Simulation summary

uncovered Cu(111) substrate, one impact of a neutral 25 eV O atom, normal incidence, aimed 0.1 Å from the topmost Cu atom, impact parameters 0.10 Å to top-layer Cu and 1.36 Å to Cu lying 2.1 Å below the top, slab temperature 0 K / r2SCAN molecular dynamics (remark: one trajectory, not a mean) / deepest penetration of the oxygen projectile beneath the uppermost slab atom (negative if it stays above that atom) -1.01 Å / smallest projectile–Cu internuclear distance during the collision 1.05 Å / maximum Cu recoil energy in the slab 16.33 eV
oxygen vacancy, amorphous InGaZnO$_{4}$, 270 K/ps cooling, number of atoms: 168, sample index: 3 / r2SCAN (remark: a learned potential made the glass; not checked against measurements; the RPA puts such levels lower in energy) / E$_{CBM}$ − ε(+2/0), each charge state in its own ground-state site -0.07 eV
splitting of surface-bound HCOOH into surface-bound CHOH and one O adatom on Ru(0001) with C6H5C2H5 preadsorbed at an areal density of 1.3 nm⁻², 1.59 nm² cell, PhEt: ethylbenzene / optB88-vdW//rev-vdW-DF2 (remark: the same calculation in rev-vdW-DF2 missed its lab check on clean surfaces' barriers; the clean surface's cell may differ in width) / change in apparent activation energy relative to the clean surface, both measured from the gas phase -0.01 eV
cubic Ir (Fm$\bar{3}$m), unsupported (110) film with a thickness of 2.32 nm, made, 17 monolayers / r2SCAN (remark: this method missed its lab check on elements' work functions) / work function Φ 4.89 eV